crystal  space group  method  remark  Sc3In2N5–Sc3Al2N5 mixing energy (I4/mmm endmembers as reference) [meV/atom]
Al3 In1 N10 Sc6  Amm2  revPBE  doubtful: it includes the strain energy of another functional's geometry  13.02